compound  symmetry  system  theory  remark  result
MgZnO2  Pmc2_1  zinc-site lead (Pb_Zn), alloy with ordered site occupancies  HSE  -  emission bandwidth at 300 K for hole capture by a center of charge 0 0.58 eV
Mg3CdTe4  P-43m  cadmium-site platinum (Pt_Cd), alloy with ordered site occupancies  HSE  -  emission bandwidth at 300 K for hole capture by a center of charge -1 0.30 eV
zinc-blende ZnS  -  zinc-site titanium (Ti_Zn)  DD-RSH-CAM  this method missed its lab check on levels  emission bandwidth at 300 K for hole capture by a center of charge 0 0.37 eV
InAl3P4  P-43m  Bi on Al's site, an ordered alloy  DD-RSH-CAM  -  emission bandwidth at 300 K for hole capture by a center of charge 0 0.24 eV
Zn2SnO4  P4122  Ba on Sn's site  DD-RSH-CAM  -  emission bandwidth at 300 K for hole capture by a center of charge -1 0.63 eV
MgZnSe2  P-4m2  Rh on Mg's site, an ordered alloy  HSE  -  emission bandwidth at 300 K for hole capture by a center of charge -1 0.35 eV
zircon-type hafnium(IV) silicate  -  silicon-site iron (Fe_Si)  HSE  this method missed its lab check on levels  emission bandwidth at 300 K for hole capture by a center of charge -2 0.73 eV
rhombohedral LaAlO3  R-3c  Fe on Al's site  DD-RSH-CAM  this method missed its lab check on levels  emission bandwidth at 300 K for hole capture by a center of charge -1 0.74 eV
Ga3AlP4  P-43m  aluminum-site lead (Pb_Al), alloy with ordered site occupancies  DD-RSH-CAM  this method missed its lab check on levels  emission bandwidth at 300 K for hole capture by a center of charge 0 0.27 eV
Zn4SeS3  P-43m  zinc-site iridium (Ir_Zn), alloy with ordered site occupancies  DD-RSH-CAM  -  emission bandwidth at 300 K for electron capture by a center of charge +1 0.37 eV
CuAu-ordered GaAlAs2  P-4m2  Pd on Al's site, an ordered alloy  DD-RSH-CAM  -  emission bandwidth at 300 K for electron capture by a center of charge 0 0.26 eV
InAl3As4  P-43m  vanadium (V, which isn't a vacancy) on Al's site, an ordered alloy  HSE  this method missed its lab check on levels  emission bandwidth at 300 K for hole capture by a center of charge -1 0.23 eV
MgZn3Se4  P-43m  zinc-site hafnium (Hf_Zn), alloy with ordered site occupancies  HSE  -  emission bandwidth at 300 K for hole capture by a center of charge +1 0.33 eV
lead zirconate titanate 50/50  R3m  lead-site iron (Fe_Pb), at the 3a Wyckoff position with 9 O nearest neighbours, average distance 2.77 Å  DD-RSH-CAM  a lower state may be missing; this method missed its lab check on levels  emission bandwidth at 300 K for electron capture by a center of charge +1 0.62 eV
Y3Al5O12 garnet  -  yttrium-site cadmium (Cd_Y)  HSE  not checked against measurements  emission bandwidth at 300 K for electron capture by a center of charge 0 0.61 eV
Al2SbAs  P-4m2  aluminum-site palladium (Pd_Al), alloy with ordered site occupancies  HSE  -  emission bandwidth at 300 K for hole capture by a center of charge -1 0.25 eV
wurtzite beryllium monoxide  -  interstitial carbon atom (C_i)  DD-RSH-CAM  a lower state may be missing; this method missed its lab check on levels  emission bandwidth at 300 K for electron capture by a center of charge +1 1.16 eV
GaAl3P4  P-43m  gallium-site bismuth (Bi_Ga), alloy with ordered site occupancies  HSE  -  emission bandwidth at 300 K for hole capture by a center of charge 0 0.23 eV
hafnium zirconate  Cmmm  hafnium-site palladium (Pd_Hf)  HSE  a charge may not be stable  emission bandwidth at 300 K for electron capture by a center of charge -1 0.78 eV
MgZn7Se8  F-43m  Si on Se's site, an ordered alloy, on the 16e site with 4 Zn neighbours at a mean 2.47 Å  HSE  -  emission bandwidth at 300 K for electron capture by a center of charge 0 0.37 eV
normal spinel magnesium aluminium oxide  -  interstitial cobalt atom (Co_i)  DD-RSH-CAM  a lower state may be missing; this method missed its lab check on levels  emission bandwidth at 300 K for hole capture by a center of charge +1 0.84 eV
1T-hafnium(IV) sulfide  -  sulfur-site bismuth (Bi_S)  HSE  a charge may not be stable; not checked against measurements  emission bandwidth at 300 K for hole capture by a center of charge -1 0.36 eV
4H-carborundum  P6_3mc  silicon-site boron (B_Si), lattice site of multiplicity 2 and Wyckoff letter b, bonded to 4 C, bond lengths averaging 1.89 Å  DD-RSH-CAM  this method missed its lab check on levels  emission bandwidth at 300 K for electron capture by a center of charge 0 0.64 eV
CaF2  Fm-3m  Re on Ca's site  DD-RSH-CAM  -  emission bandwidth at 300 K for hole capture by a center of charge +1 0.85 eV